DFT results

Q: What does HSE06 give for Mg on Hf's site next to Y on Hf's site in monoclinic HfO2 in P21/c (charge 0, spin 1/2, about C1 symmetry, nucleus: Mg with 6 O at 1.98 to 2.30 Å, part of the defect, 2.3 Å from the atom with the most spin) (remark: the isotropic part lacks core polarization)?
A: The principal value of A(²⁵Mg) with the lowest magnitude is 0.27 MHz, the ²⁵Mg principal hyperfine coupling constant of intermediate magnitude is 0.95 MHz and the ²⁵Mg principal hyperfine coupling constant of largest magnitude is 1.07 MHz.

Q: What does HSE06 give for the Li_{Mg}–Li_{Mg} center in B1 magnesium monoxide (charge 0, spin 1, about D2h symmetry, nucleus: Mg with 6 O at 2.04 to 2.12 Å, 2.1 Å from the atom with the most spin, mean of 4 alike) (remark: HSE06, which gave the structure, may spread the hole too far; the isotropic part lacks core polarization)?
A: The principal value of A(²⁵Mg) with the lowest magnitude is 1.48 MHz, the ²⁵Mg principal hyperfine coupling constant of intermediate magnitude is 2.39 MHz and the ²⁵Mg principal hyperfine coupling constant of largest magnitude is 2.41 MHz.